First-principles data

Calculations on ordered In$_{0.75}$Ga$_{0.25}$Te$_{0.5}$Se$_{0.5}$ (R3m, rhombohedral) (shear strain of +1.5% between the [1-100] and [11-20] directions) with PET-MAD-S 1.6+D3(BJ) (machine-learned potential) yield a lowest ω$_{opt}$(Γ) (< 0 if imaginary) of 18.80 cm⁻¹.

Calculations on PbMn$_{3}$ (Pm-3m, cubic) with MS-PBEl (remark: not the ground state) yield a density of electronic states g(E) within roughly 0.2 eV on either side of the Fermi level of 1.214 states/eV per atom, an avg. Fermi velocity v$_{F}$ of 2.862 10⁵ m/s, a spin polarization near the Fermi level of -64.84 % and a largest atomic spin magnetic moment of 3.726 Bohr magnetons.

Calculations on WC-type MoC with r²SCAN yield a density of electronic states g(E) within roughly 0.2 eV on either side of the Fermi level of 0.196 states/eV per atom and an avg. Fermi velocity v$_{F}$ of 5.859 10⁵ m/s.

Calculations on AuCu2Sn (P3m1) with WC yield a density of electronic states g(E) within roughly 0.2 eV on either side of the Fermi level of 0.349 states/eV per atom and an avg. Fermi velocity v$_{F}$ of 9.239 10⁵ m/s.

With HSE06, we obtain for AgLuOSe (P4/nmm, tetragonal) a theoretical E$_{g}$^dir of 1.820 eV.

Calculations on TiSrSb (I4/mmm, tetragonal) with PBEsol yield a lowest ω$_{opt}$(Γ) (< 0 if imaginary) of 80.91 cm⁻¹.

With r²SCAN, we obtain for ordered Ta$_{0.75}$Nb$_{0.25}$CoGe (P-43m, cubic) (-0.5% [110] uniaxial strain) an energy relative to the unstrained structure of 0.342 meV/atom and a σ (uniaxial, tension positive) of -1.446 GPa.

With mBEEF, we obtain for MgTe (R3m) (+1% biaxial strain in the (0001) plane, other dimensions held) an energy relative to the unstrained structure of 1.843 meV/atom and a mean in-plane stress (negative in compression) of 0.869 GPa.

Calculations on BaGeTeO$_{6}$ (P-6c2, hexagonal) with HSE06 yield a theoretical band gap E$_{g}$ of 4.91 eV.

With PBEsol, we obtain for BiLa$_{6}$PSe$_{4}$ (C2/m, monoclinic) a density of electronic states g(E) within roughly 0.4 eV on either side of the Fermi level of 0.494 states/eV per atom, a Hill-averaged shear modulus G$_{H}$ of 36.79 GPa, a Hill-averaged Young's modulus of 94.12 GPa, a VRH Poisson's ratio of 0.279, a longitudinal wave velocity of the polycrystalline aggregate of 4.217 km s⁻¹ and an aggregate shear-wave velocity V$_{S}$ of 2.334 km s⁻¹.

Calculations on galena (PbS) (Fm-3m, cubic) (+3% [110] uniaxial strain) with r2SCAN+rVV10 yield an energy relative to the unstrained structure of 4.609 meV/atom and a σ (uniaxial, tension positive) of 1.896 GPa.

With DD-RSH-CAM, we obtain for ordered Lu$_{2}$Se$_{2.5}$S$_{0.5}$ (Pm, monoclinic) a theoretical E$_{g}$^dir of 2.786 eV.

Calculations on SrMg2Pt (R3m) with PBEsol yield a Debye temperature from elastic constants of 195.7 K.

With vdW-DF-cx, we obtain for Sc$_{2}$YMgO (P4/mmm, tetragonal) an atomic volume of 19.1 A^3/atom.

Calculations on Sb4Se4Br3Cl (P3m1) with r²SCAN yield a hole effective mass (harmonic mean over directions) of 0.897 m_0.

Calculations on Pb$_{5}$SnPt$_{6}$ (R32, rhombohedral) (biaxially strained by -0.75% in the (0001) plane) with PBEsol yield a density of electronic states g(E) within roughly 0.4 eV on either side of the Fermi level of 0.441 states/eV per atom, an energy relative to the unstrained structure of 1.631 meV/atom and a mean in-plane stress (negative in compression) of -1.593 GPa.